DFT results

[a learned potential, quasi-harmonic to first order, on a structure that the potential relaxed and DFT didn't] Lu2YPd3As3 (Amm2): direction-averaged linear CTE at 300 K (MLIP) = 12.9 ppm/°C, linear thermal expansivity α averaged over 300–1000 K with a machine-learned force field = 13.2 ppm/°C, average Grüneisen parameter at 300 K from a machine-learning potential = 2.16, thermal pressure coefficient at 300 K from a machine-learning potential = 4.68 MPa/K, a-axis CTE at 300 K (MLIP) = 9.1 ppm/°C, linear thermal expansion coefficient along the b axis at 300 K from a machine-learned potential = 14.8 ppm/°C
[a learned potential, quasi-harmonic to first order, on a structure that the potential relaxed and DFT didn't] YPdSi (Pnma): direction-averaged linear CTE at 300 K (MLIP) = 10.5 ppm/°C, linear thermal expansivity α averaged over 300–1000 K with a machine-learned force field = 10.9 ppm/°C, average Grüneisen parameter at 300 K from a machine-learning potential = 1.83, thermal pressure coefficient at 300 K from a machine-learning potential = 3.83 MPa/K, a-axis CTE at 300 K (MLIP) = 14.1 ppm/°C, linear thermal expansion coefficient along the b axis at 300 K from a machine-learned potential = 7.4 ppm/°C
[a learned potential, quasi-harmonic to first order, on a structure that the potential relaxed and DFT didn't] Ni3Ga4Si3 (Im-3m): direction-averaged linear CTE at 300 K (MLIP) = 16.2 ppm/°C, linear thermal expansivity α averaged over 300–1000 K with a machine-learned force field = 17.2 ppm/°C, average Grüneisen parameter at 300 K from a machine-learning potential = 2.13, thermal pressure coefficient at 300 K from a machine-learning potential = 5.83 MPa/K, a-axis CTE at 300 K (MLIP) = 16.2 ppm/°C, linear thermal expansion coefficient along the b axis at 300 K from a machine-learned potential = 16.2 ppm/°C
[a learned potential, quasi-harmonic to first order, on a structure that the potential relaxed and DFT didn't] Cu3Ge4As7 (R3): direction-averaged linear CTE at 300 K (MLIP) = 6.4 ppm/°C, linear thermal expansivity α averaged over 300–1000 K with a machine-learned force field = 6.9 ppm/°C, average Grüneisen parameter at 300 K from a machine-learning potential = 0.80, thermal pressure coefficient at 300 K from a machine-learning potential = 1.45 MPa/K, a-axis CTE at 300 K (MLIP) = 5.9 ppm/°C, linear thermal expansion coefficient along the b axis at 300 K from a machine-learned potential = 5.9 ppm/°C
[a learned potential, quasi-harmonic to first order, on a structure that the potential relaxed and DFT didn't] DyRh2In (Fm-3m): direction-averaged linear CTE at 300 K (MLIP) = 10.5 ppm/°C, linear thermal expansivity α averaged over 300–1000 K with a machine-learned force field = 10.8 ppm/°C, average Grüneisen parameter at 300 K from a machine-learning potential = 2.03, thermal pressure coefficient at 300 K from a machine-learning potential = 4.60 MPa/K, a-axis CTE at 300 K (MLIP) = 10.5 ppm/°C, linear thermal expansion coefficient along the b axis at 300 K from a machine-learned potential = 10.5 ppm/°C
[a learned potential, quasi-harmonic to first order, on a structure that the potential relaxed and DFT didn't] Cu2ZnGa (Pnma): direction-averaged linear CTE at 300 K (MLIP) = 19.4 ppm/°C, average Grüneisen parameter at 300 K from a machine-learning potential = 2.18, thermal pressure coefficient at 300 K from a machine-learning potential = 6.63 MPa/K, a-axis CTE at 300 K (MLIP) = 21.2 ppm/°C, linear thermal expansion coefficient along the b axis at 300 K from a machine-learned potential = 15.2 ppm/°C, coefficient of linear thermal expansion parallel to c at 300 K (machine learning force field) = 21.7 ppm/°C
[a learned potential, quasi-harmonic to first order, on a structure that the potential relaxed and DFT didn't] SrCu5P3 (Cmcm): direction-averaged linear CTE at 300 K (MLIP) = 16.1 ppm/°C, average Grüneisen parameter at 300 K from a machine-learning potential = 1.97, thermal pressure coefficient at 300 K from a machine-learning potential = 5.00 MPa/K, a-axis CTE at 300 K (MLIP) = 22.8 ppm/°C, linear thermal expansion coefficient along the b axis at 300 K from a machine-learned potential = 12.8 ppm/°C, coefficient of linear thermal expansion parallel to c at 300 K (machine learning force field) = 12.7 ppm/°C
[a learned potential, quasi-harmonic to first order, on a structure that the potential relaxed and DFT didn't] Nd3N2Se (P-3m1): direction-averaged linear CTE at 300 K (MLIP) = 8.6 ppm/°C, linear thermal expansivity α averaged over 300–1000 K with a machine-learned force field = 9.2 ppm/°C, average Grüneisen parameter at 300 K from a machine-learning potential = 1.56, thermal pressure coefficient at 300 K from a machine-learning potential = 3.08 MPa/K, a-axis CTE at 300 K (MLIP) = 9.4 ppm/°C, linear thermal expansion coefficient along the b axis at 300 K from a machine-learned potential = 9.4 ppm/°C